crystal & symmetry & method & result \\
\hline
Rb2NpTaS6 & R-3m, #166 & r2SCAN+rVV10 & 4p-projected electron count per Rb site in the occupied bands 6.0; mean energy of the filled rubidium 4p states measured from the valence band edge -10.34 eV; 6d-projected electron count per Np site in the occupied bands 2.7; 5f-projected electron count per Np site in the occupied bands 3.9; mean energy of the filled neptunium 5f states measured from the valence band edge -1.47 eV; 5d-projected electron count per Ta site in the occupied bands 3.5 \\
Sn2(SO4)3 & P-1, #2 & r²SCAN & 5s-projected electron count per Sn site in the occupied bands 1.2; mean energy of the filled tin 5s states measured from the valence band edge -4.33 eV; 5p-projected electron count per Sn site in the occupied bands 0.9; mean energy of the filled tin 5p states measured from the valence band edge -6.24 eV; 3p-projected electron count per S site in the occupied bands 1.2; mean energy of the filled sulfur 3p states measured from the valence band edge -6.83 eV \\
As2TeSe2 & R3m & r2SCAN+rVV10 & 4s-projected electron count per As site in the occupied bands 1.9; mean energy of the filled arsenic 4s states measured from the valence band edge -10.47 eV; 4p-projected electron count per As site in the occupied bands 2.8; 5s-projected electron count per Te site in the occupied bands 1.9; mean energy of the filled tellurium 5s states measured from the valence band edge -11.17 eV; 5p-projected electron count per Te site in the occupied bands 4.0 \\
Ag2GeTe3 & Cmc21 & r2SCAN+rVV10 & 4d-projected electron count per Ag site in the occupied bands 9.9; mean energy of the filled silver 4d states measured from the valence band edge -4.09 eV; 4s-projected electron count per Ge site in the occupied bands 1.4; mean energy of the filled germanium 4s states measured from the valence band edge -9.70 eV; 4p-projected electron count per Ge site in the occupied bands 2.4; 5s-projected electron count per Te site in the occupied bands 1.8 \\
Zn2Pt3O8 & C2/m, #12 & r²SCAN & 3d-projected electron count per Zn site in the occupied bands 9.9; mean energy of the filled zinc 3d states measured from the valence band edge -5.50 eV; 5d-projected electron count per Pt site in the occupied bands 7.6; mean energy of the filled platinum 5d states measured from the valence band edge -4.03 eV; 2p-projected electron count per O site in the occupied bands 5.0; mean energy of the filled oxygen 2p states measured from the valence band edge -4.34 eV \\
C14H14N4O3 & P-1, #2 & r2SCAN+rVV10 & 2p-projected electron count per C site in the occupied bands 2.8; mean energy of the filled carbon 2p states measured from the valence band edge -5.36 eV; 1s-projected electron count per H site in the occupied bands 0.7; mean energy of the filled hydrogen 1s states measured from the valence band edge -6.17 eV; 2p-projected electron count per O site in the occupied bands 4.4; mean energy of the filled oxygen 2p states measured from the valence band edge -4.75 eV \\
Na3ScCr2O6 & C2/m & r2SCAN+U & 3d-projected electron count per Sc site in the occupied bands 1.2; mean energy of the filled scandium 3d states measured from the valence band edge -3.32 eV; 3d-projected electron count per Cr site in the occupied bands 4.1; mean energy of the filled chromium 3d states measured from the valence band edge -1.93 eV; 2p-projected electron count per O site in the occupied bands 5.1; mean energy of the filled oxygen 2p states measured from the valence band edge -2.85 eV \\
AgZnInF6 & P-31c, #163 & r²SCAN & 4d-projected electron count per Ag site in the occupied bands 10; mean energy of the filled silver 4d states measured from the valence band edge -0.58 eV; 3d-projected electron count per Zn site in the occupied bands 10; mean energy of the filled zinc 3d states measured from the valence band edge -4.55 eV; 5s-projected electron count per In site in the occupied bands 0.4; mean energy of the filled indium 5s states measured from the valence band edge -6.64 eV \\